1. Pr₃BaO₄N in Cmc2₁, #36: DFT (PBE) volume 18 Å³ per atom
2. PtRb₂I₂Br₄ in I4/mmm, #139: r2SCAN+rVV10 volume 34 Å³ per atom
3. InAlTe3 in Cm: r2SCAN meta-GGA volume 40 Å³ per atom
4. RuCoNaCl₆ in P312, #149: r2SCAN+U+rVV10 volume 22 Å³ per atom
5. Tl2Pt3Se2S2 in P2/m: r2SCAN+rVV10 volume 22 Å³ per atom
6. CrRuIrGe in F-43m: DFT (PBE) volume 14 Å³ per atom
7. AgNaS in Fddd, #70: r2SCAN+rVV10 volume 23 Å³ per atom
8. GaReGe in I4mm, #107, nonmagnetic calculation: r2SCAN meta-GGA volume 14 Å³ per atom
9. LiBC₃ in Cm, #8: r2SCAN meta-GGA volume 9 Å³ per atom
10. CdAs₂Te₄ in R3̄m, #166: r2SCAN meta-GGA volume 29 Å³ per atom
11. Fe₈ZrYB₂ in P6/mmm, #191: r2SCAN meta-GGA volume 13 Å³ per atom
12. Pb₂Pt in I4/mcm, #140: r2SCAN+rVV10 volume 23 Å³ per atom